Calculated properties

RPA, on RPBE's structures predicts that RhLaH(010) surface [Cmcm] (sites: 1) has an adsorption energy of N in the RPA of -0.17 eV.

RPA, on RPBE's structures predicts that Zn11Hf3(010) surface [Cmmm] (sites: 1) has an adsorption energy of N in the RPA of -0.74 eV.

RPA, on RPBE's structures predicts that GaMgLa(0001) surface [P-62m] (sites: 1) has an adsorption energy of N in the RPA of -1.73 eV.

RPA, on RPBE's structures predicts that Nb5Se2S2(001) surface [C2/m] (sites: 1) has an adsorption energy of N in the RPA of 0.65 eV.